Calculated properties

- orthorhombic Ge1 O8 Ti3 (C222): HSE06 average volume per atom 11 Å^3/atom
- Hg11Cd12FeO24 (C2/m): r²SCAN average volume per atom 16 Å^3/atom